With r²SCAN with HSE06 band edges, we obtain for Ba vacancy in BaSm2PtO5 (space group P4/mbm) (in the growth that favours it most) (remark: further charges may be stable) a formation energy ΔE_f with the Fermi level at the center of the bandgap of 0.12 eV.
With r²SCAN+rVV10, we obtain for a (1 1 0)-oriented surface of La3AlO (space group Pm-3m, cubic) (top layer half a layer of La, then LaAlO) a half the trace of the surface stress tensor (tensile positive) of 0.6 N/m.